Calculations on the (110) surface of B2 FeRh in Pm-3m (6.4 Å film) with GGA-PBE yield an average nearest-neighbor distance of 2.567 Å, a film thickness t from the outermost nuclear positions of 4.320 Å and a shortest interatomic contact of 2.526 Å. Calculations on a two-dimensional structure of CaCdBr4 in P2/m, No. 10 (3 monolayers) with PBE+D3(BJ) yield an average nearest-neighbor distance of 2.824 Å, a thickness between the outermost atoms of 15.85 Å and an average spacing between adjacent layers of 6.315 Å. Calculations on a (010)-cut slab of PtSi (t ≈ 7 Å, outermost Pt atoms replaced with Ti) with GGA-PBE yield an average nearest-neighbor distance of 2.460 Å, a thickness between the outermost atoms of 5.342 Å and a minimum distance d_min from a substitution site to any atom in the rest of the slab of 2.527 Å. Calculations on the (001) surface of rock-salt SnSb in Fm-3m (15.5 Å film) with GGA-PBE yield an average nearest-neighbor distance of 2.999 Å, a film thickness t from the outermost nuclear positions of 12.32 Å and a shortest interatomic contact of 2.948 Å.